Calculated properties

Task: estimate the DD-PBE0 on HSE06 geometries result for chromium replacing silicon (Cr_Si) in β-Si3N4 (charge +1, spin 1/2, about Cs symmetry, nucleus: Cr with 4 N at 1.77 to 1.79 Å, part of the defect and with the most spin) (remark: transition-metal guests' couplings missed their lab check; the orbital term is left out, and may be large).
Answer: Fermi contact hyperfine coupling of ⁵³Cr 19.0 MHz and ⁵³Cr dipolar hyperfine coupling A_dip (A∥ = A_iso + 2A_dip) -21.9 MHz